In6GaBi [No. 123], Pb_In defect (next to 4 Ga and 8 In), 1 of 24 replaced by r2SCAN => average DOS within approximately ±0.4 eV of the Fermi level 0.461 states/eV per atom
PuPt2Si2 [No. 129], Ga_Si defect (4-fold site), x_Ga = 12.5% by PBEsol (remark: not the ground state) => average DOS within approximately ±0.4 eV of the Fermi level 1.774 states/eV per atom, spin polarisation near the Fermi level 70.53 %, cell spin magnetic moment 21.34 μB, largest atomic spin magnetic moment 4.926 μB
FeIn2S4 [I-42m], (101) surface, 14.8 Å film by HSE06 (remark: doubtful: it includes the strain energy of another functional's geometry) => surface energy per unit area 0.56 J m⁻²
Ag2SnTiS4 [No. 31] by LDA => mean atomic volume 22.4 Å³ per atom
Hg2PoTe [No. 123] by HISS => incompressibility 56 GPa
CaYZn4 [No. 71], neutral V_Ca defect, 24-atom cell, chemical potentials of the pure elements by PBEsol => ΔEf 2.65 eV
ordered Ga0.875Al0.125Se0.875S0.125 [No. 156] by HSE06+D3(BJ) => calculated maximum bandgap in the neighbourhood of the Fermi energy 1.552 eV, calculated E_gap (HOMO-LUMO) 1.552 eV
Y2RuNiGa4 [Amm2], Ta substituting for Y (next to 10 Ga and 3 Ni), 1 in 8 by r2SCAN+SOC => energy of substitution 1.93 eV
In6GaP4As3 [No. 8], neutral V_As defect (next to 1 Ga and 3 In), 42-atom host supercell by HISS (remark: doubtful: the moment doesn't fit the electron count, so bands are partly filled on this k-mesh) => calculated maximum bandgap in the neighbourhood of the Fermi energy 0.578 eV, calculated E_gap (HOMO-LUMO) 0.000 eV, cell spin magnetic moment 0.511 μB, largest atomic spin magnetic moment 0.078 μB
Ag4TeO4S [No. 198], As_O defect (site 2 of 2), 1 of 16 replaced by r2SCAN+D3(BJ)-ATM => energy of substitution 3.75 eV
AgIn2SbTe2 [No. 36] by PBEsol => mean atomic volume 33.9 Å³ per atom
ordered Mg2IrGe0.5Si0.5 [No. 187], Bi_Ge defect, 1 of 4 replaced by MS-B86bl (remark: doubtful: it includes the strain energy of another functional's geometry) => energy of substitution 1.68 eV
BaSi4O9 [P-6c2], W substituting for Si (4-fold site), 1 in 8 by PBEsol => calculated maximum bandgap in the neighbourhood of the Fermi energy 2.642 eV, calculated E_gap (HOMO-LUMO) 0.405 eV
Ba2Rh3PdSb4 [No. 115], neutral V_Sb defect (site 3 of 3), 30-atom host supercell by HSE06 => average DOS within approximately ±0.4 eV of the Fermi level 0.407 states/eV per atom
Y10FeNiTe8 [P4/m] by MACE-MPA-0 (machine-learned potential) => polycrystalline shear modulus in the Voigt-Reuss-Hill approximation 29.63 GPa, Young's modulus (Voigt–Reuss–Hill average) 75.32 GPa, maximum phonon frequency at Γ (simulation cell) 183.2 1/cm, VRH Poisson's ratio 0.271, polycrystalline longitudinal sound velocity 3.994 km s⁻¹, transverse wave speed cT in a polycrystalline solid 2.238 km s⁻¹
MoSi2-type Ti2Pd, Rh_Pd defect, 1 of 9 replaced by PBEsol => energy of substitution -0.43 eV